First-principles data

LDA (VWN) run on tetragonal CsBe₄Sb₃ (No. 123), on the lattice of CsBe4As3 finished: average DOS within approximately ±0.2 eV of the Fermi level = 0.074 states/eV per atom
HSE run on cubic TaNbNiAl (No. 216), on the lattice of TaMoNiAl finished: average DOS within approximately ±0.2 eV of the Fermi level = 1.076 states/eV per atom, maximum spin magnetic moment on a single atom = 0.006 μ_B
HSE run on Pb3CdSeTe3 (Cm), +2% biaxial strain in the (001) plane finished: computed minimum direct band gap = 1.288 eV
HSE run on orthorhombic CsNaBi₂Ti₄O₁₂ (No. 38), -1.5% biaxial strain in the (001) plane, other dimensions held finished: mean nearest-neighbour distance = 1.952 angstrom, minimum distance from Na to its nearest neighbors = 2.434 angstrom, longest Na bond length in the first coordination shell = 2.585 angstrom
OFR2 run on Ta3NbAl12 (Im-3m) finished: spectral reflectance at 589 nm = 55.09 %, refractive index at a wavelength of 589 nm = 1.694, optical extinction coefficient at a wavelength of 589 nm = 2.798, refractive index at a wavelength of 193 nm = 1.395, optical extinction coefficient at a wavelength of 193 nm = 2.988
r²SCAN run on TaMn2In (P4/mmm) finished: average DOS within approximately ±0.2 eV of the Fermi level = 0.430 states/eV per atom, average band velocity magnitude at E_F = 4.885 10⁵ m/s, degree of spin polarisation around E_F = -23.87 %, maximum spin magnetic moment on a single atom = 3.368 μ_B
r²SCAN run on tetragonal La₅AgS₈ (No. 82), +0.8% biaxial strain in the (100) plane finished: ΔE vs. the undeformed cell = 0.967 meV/atom, direction-averaged in-plane stress σ_ip (positive for tension) = 0.884 GPa
GGA-PBEsol run on monoclinic Ir₂Co₈NiRh (No. 5) finished: average DOS within approximately ±0.4 eV of the Fermi level = 1.392 states/eV per atom, degree of spin polarisation around E_F = -24.80 %, maximum spin magnetic moment on a single atom = 1.638 μ_B